| Crystal | Space group | System | Method | Remark | Result |
|---|---|---|---|---|---|
| amorphous In-Ga-Zn oxide (In:Ga:Zn = 2:1:1) | - | In atom (neighbours O at 2.16, 2.18, 2.22, 2.24 and 2.37 Å; H at 1.77 Å; nearest metal Ga at 2.89 Å; 1.77 Å from the defect) at interstitial H (charge -1; as H on metal; nearest metals In at 1.8 Å, In at 2.7 Å, Zn at 2.8 Å, Zn at 2.9 Å and Zn at 3.5 Å) | r2SCAN meta-GGA | not checked against measurements; a learned potential made the glass; usually not the lowest form at this charge; without the cell's charged background, about 0.2 eV higher per unit of positive charge; with the core hole its sign may differ | In 1s XPS binding energy shift (initial-state approximation) referenced to the mean of all In sites in the defect-free film -0.03 eV; ΔE_B(In 1s, initial state) with respect to the same site in the defect-free cell -0.12 eV |
| P_C defect near the polar-face SiO2/4H-SiC interface | - | 1.2 Å into the 4H-SiC from interface 1, the Si face, (0001), of 4H-SiC against SiO2, at a site bonded to 4 Si, Fermi level at the VBM of 4H-SiC, against black P and graphite | HISS | one site in one model; includes a wider rearrangement of the stack; its depth differs with its charge; not checked against measurements | defect formation energy in charge state -1 7.29 eV |
| aluminium nitride | - | complex formed by substitutional C on the N site and substitutional C on the N site, lowest-energy structure taken separately for each charge | HSE06 hybrid DFT | not checked against measurements | relaxation volume in charge state 0 5.4 Å^3; strain derivative of the formation energy in charge state 0 under tensile biaxial strain in the (001) plane -241 meV/%; strain derivative of the defect formation energy for uniaxial stress along [100] (tensile strain positive), charge state 0, minimum over defect orientations -102 meV/%; maximum ∂E_form/∂ε over orientations, uniaxial tension along [100] with lateral relaxation, charge state 0 -77 meV/% |
| As at the Σ3 (111)[1-10] symmetric tilt grain boundary in bcc Mo | - | one solute atom per 0.69 nm² | RPBE | only its sign in r2SCAN was checked against measurements | ΔW_sep per solute atom (Rice-Wang), solute at the most stable site of either fracture surface, negative for embrittlement -1.55 eV |
| carborundum | P63mc | Ge substituting for Si at the C-core vacancy-type Frank partial dislocation, 4H polytype, b = 1/4[0001], u = ⟨11-20⟩, stacking-fault plane (0001), lowest-energy core model found, linear defect density 1 per 12.3 Å | HSE06 on r²SCAN geometries | not checked against measurements | most stable charge state at the dislocation core with the Fermi level at mid-gap 0.00 e; equilibrium charge state q in the bulk for E_F = E_VBM + E_g/2 0.00 e; (+1/0) transition level above the bulk valence band maximum for the defect at the dislocation core 1.23 eV |
| SnSSe-on-ZrS2 bilayer with the SnSSe layer ordered S-Sn-Se upward, in the intermediate stacking midway between AbC AcB and AbC BaC | - | stacking notation starts at the bottom, capitals mark anions, common in-plane lattice imposed on the layers | HSE06-D3(BJ) on r²SCAN+rVV10 geometries | not checked against measurements | electrostatic potential step Δφ across the slab (vacuum above minus below) 321.1 mV |
| monoclinic hafnium(IV) oxide | P21/c | complex formed by substitutional Lu on the Hf site and a Cu interstitial, charge +1, spin 1/2, about C1 symmetry, nucleus: Hf with 7 O at 2.05 to 2.24 Å and 1 Cu at 2.55 Å, 2.55 Å from the atom with the most spin | DD-PBE0 on HSE06 geometries | - | atomic spin population (Voronoi partitioning) -0.006 electrons |
| Ga-Zn-O in the amorphous phase (Ga:Zn at. ratio 1:2) | - | Zn atom (bonded to 5 O; to 4 O without the defect; 2.41 Å from the defect) at an O vacancy holding two H (charge +2; as one H on metal and a hydroxyl; the missing O was bonded to 4 Zn; nearest metals Zn at 1.8 Å, Zn at 1.9 Å, Zn at 2.1 Å, Zn at 2.4 Å and Zn at 3.4 Å) | r2SCAN meta-GGA | such values missed their lab check; a learned potential made the glass | ⁶⁷Zn NQCC (C_Q) -15.2 MHz; quadrupole asymmetry parameter η 0.42 |
| ordered Hf0.5Zr0.5O2 | Pc | complex formed by substitutional Mg on the Hf site and the O vacancy, O site, 2 Hf + 1 Zr neighbours at a mean 2.11 Å, net moment 1 μB at charge +1 and 0 μB at charge 0 | HISS | one charge is never the lowest (negative U) | generalised configuration coordinate offset ΔQ between the +1 and 0 charge states 2.83 amu^½ Å; largest single-atom relaxation between charge states +1 and 0 0.19 angstrom |
| surface reaction Mo(CO)2_ads → Mo(CO)_ads + CO_ads on Mo5Si3(110), Si termination | - | - | harmonic transition-state theory on rev-vdW-DF2 | this method missed its lab check on barriers; only an estimate, as no saddle converged | log10 of the forward rate coefficient in s⁻¹ at 200 °C 5.3; log10 of the forward rate coefficient in s⁻¹ at 300 °C 6.6; log10 of the forward rate coefficient in s⁻¹ at 400 °C 7.4; log10 of the reverse rate coefficient in s⁻¹ per surface site at 300 °C, for unit coverages of the reacting species 6.7 |
| hydroxylated α-Al2O3(0001) slab bearing 15.3 bridging OH per square nanometer of surface | - | band of the rock of CH2 bonded to two C (the higher in wavenumber of 2 such; one mode per cell) at the reacting site after the step Ru(chd)(CO)3 → Ru(chd)(CO)2* + CO (chd = 1,3-cyclohexadiene), 1.4 nm² surface cell | r²SCAN+rVV10 | such values missed their lab check in r2SCAN+rVV10; the product may have lower forms | harmonic frequency ω 1046 cm⁻¹ |
| Zn diffusion along the Rh(111)/Al-terminated α-Al2O3(0001) coincidence interface | - | 3:1 surface unit cells, twist angle 30°, in-plane strain in Al2O3 of -2.2% and -2.2% | r2SCAN meta-GGA | this method missed its lab check; an idealized interface; the cell's two interfaces act on each other across the thin layer | activation energy for migration of the Zn–vacancy pair on Rh sites along [-101] 1.58 eV; activation energy for migration of the Zn–vacancy pair on Rh sites along [1-21] 1.58 eV |
| hexagonal lanthanum sesquioxide | P-3m1 | substitutional Ni on the La site, overall spin moment 2 μB when the defect charge is -1, 1 μB when it is -2, metastable arrangement when it is -1 | r2SCAN meta-GGA | it has rearranged away from the named sites; such values missed their lab check | Franck–Condon shift d_FC in charge state -1, from the geometry of charge state -2 1.05 eV; S_HR in charge state -1, from the geometry of charge state -2 39; ħΩ (charge -1, -1/-2 configuration coordinate) 22 meV; Franck–Condon shift d_FC in charge state -2, from the geometry of charge state -1 1.07 eV; S_HR in charge state -2, from the geometry of charge state -1 35; ħΩ (charge -2, -1/-2 configuration coordinate) 25 meV |
| IrCl(CO)3 adsorbed on Al/Ir-terminated IrAl(110) precovered with 15.6 Ir per nm² | - | 1.02 nm² cell | RPBE//rev-vdW-DF2 | the same calculation in rev-vdW-DF2 missed its lab check on clean surfaces; it may split as it lands | chemisorption or physisorption energy (negative if bound) -2.35 eV |
| Ge(110):H (1 H per top Ge) | - | etch step (*Ge)GeF3 → *GeF + GeF2(g) (GeF2 leaving; once the site has reacted with 2 HF), cell area 1.36 nm² | RPBE//r²SCAN+rVV10 | r2SCAN+rVV10 missed its lab check on desorption; may include the relief of strain in an etched pit | net energy change of the reaction ending in isolated products -1.03 eV |
| diamond cubic Si | Fd-3m | Au on Si's site next to interstitial vanadium (V, which isn't a vacancy), charge 0, spin 1, about C3v symmetry, nucleus: V with 9 Si at 2.46 to 2.75 Å and 1 Au at 2.58 Å, part of the defect and with the most spin | r²SCAN on HSE06 geometries | transition-metal guests' couplings missed their lab check; the orbital term is left out, and may be large | isotropic hyperfine constant a_iso of vanadium-51 -31.5 MHz; dipolar ⁵¹V hyperfine coupling T (A∥ = a_iso + 2T) -19.0 MHz |
| hydroxylated monoclinic ZrO2(-111) surface bearing 2.3 terminal OH, 2.3 bridging OH and 2.3 H2O per nm² | - | reaction O-H* + AlCl3 → O-AlCl2* + HCl (first ligand exchange), cell area 1.33 nm² | r²SCAN+rVV10 | other bonds change too; charges from the smooth valence density | QTAIM charge on the reacting H atom at the transition state 0.49 e; QTAIM charge on the reacting Al atom at the transition state 2.47 e; QTAIM charge on the reacting Cl atom at the transition state -0.58 e |
| ordered GeSe0.25S0.75 | P-1 | substitutional Ta on the Ge site, atomically ordered alloy, substitution at the 2i Wyckoff site, 3 neighbouring S atoms, average site–S distance 2.44 Å | HSE06 hybrid DFT | - | PL band width W(300 K) for electron capture by the +1 state 0.26 eV |
| a free-standing (001) film of 6 cation layers cut from polar orthorhombic (Pca21) ZrO2 | - | polar axis c, 1×2 cell, with 2 × (OH⁻ added on the positive face and H⁺ added on the negative face), doped with 1 Y for Zr and 1 interstitial H per 53 Å² cell, dopants in the outermost cation layer at the polarization's negative face | LDA on r²SCAN+rVV10 geometries | not checked against measurements | incorporation energy of Y from bixbyite Y2O3 and H2O, with monoclinic ZrO2 as by-product -1.747 eV per Y |
| Si0.5Ge0.5(100), with OH on each dimer's Si and H on its Ge, on alternate sides of the row | - | reaction O-H* + AlMe3 → O-AlMe2* + CH4 (first ligand exchange), 1.22 nm² cell | ωB97M-V//r²SCAN+rVV10 | not checked against measurements; one random arrangement of the alloy | binding energy before reaction (negative if bound) -1.43 eV; ΔE_rxn from the separated reactants to the separated products -2.15 eV; E(adsorbed products) − E(separated reactants), before desorption -2.32 eV; energy cost of desorbing the gaseous product from the surface 0.17 eV |
| α-quartz silicon(IV) oxide | P3221 | complex formed by substitutional Zr on the Si site and the Si vacancy, μ_tot(q = +1) = 1 μB, μ_tot(q = 0) = 0 μB | DD-r²SCAN | such values missed their lab check | PL band width W(0 K) for electron capture by the +1 state 0.67 eV; PL band width W(0 K) for hole capture by the 0 state 0.66 eV |
| gallium mononitride | - | complex formed by substitutional Ca on the Ga site and substitutional Cd on the Ga site, overall spin moment 1 μB when the defect charge is -1, 0 μB when it is -2, metastable arrangement when it is -2 | DD-r²SCAN | the pair isn't bound at some charges; such barriers missed their lab check, and real ones can be far lower | classical barrier for electron capture at charge state -1 (configuration-coordinate diagram) 0.86 eV; electron capture barrier from Marcus theory (initial charge state -1) 0.98 eV; nonradiative hole capture barrier in the Marcus approximation, charge state -2 before capture 0.49 eV |
| the reaction Al(CH3)3* → Al(CH3)2* + CH3* on Al-terminated γ-TiAl(110) precovered with 8.8 CH3 per nm² | - | 1.37 nm² cell | rev-vdW-DF2 | this method missed its lab check on clean surfaces' barriers; the layer has a lower arrangement that the search missed; the saddle has no imaginary mode on a rigid slab; the surface itself rearranges; the layer rearranges into a higher form than its reference, and a lower one may exist; the search may have missed a lower arrangement of the layer; may include a further rebuilding of the surface; the layer is metastable | apparent activation barrier, referenced to the gas-phase reactant 1.44 eV |
| Ti monomer on Rh(100) | - | - | transition-state theory on PBEsol with r²SCAN+rVV10's prefactor | the same calculation in r2SCAN+rVV10 missed its lab check on barriers | single-path hopping rate in the most favourable direction at 25 °C 1.2 s⁻¹; single-path hopping rate in the most favourable direction at 100 °C 360 s⁻¹; single-path hopping rate in the most favourable direction at 250 °C 240000 s⁻¹; single-path hopping rate in the most favourable direction at 400 °C 8.6e+06 s⁻¹ |